Calculated properties

Q: What does r2SCAN give for orthorhombic ordered CsPbCl<sub>2.5</sub>Br<sub>0.5</sub> in No. 38?
A: The effective mass of electrons is 0.33 m_e.